First-principles data

Compound  System  Functional  Remark  Zinc-67 nuclear quadrupole coupling constant (NQCC) [MHz]  Atomic spin population (Voronoi partitioning) [electrons]
zinc oxide (ZnO)  Zn-site Ir, charge +2, spin 1/2, about Cs symmetry, nucleus: Zn with 4 O at 1.94 to 2.01 Å, 3.5 Å from the atom with the most spin, mean of 2 alike  DD-PBE0 on HSE06 geometries  sensitive to the k-mesh  18.4  0.012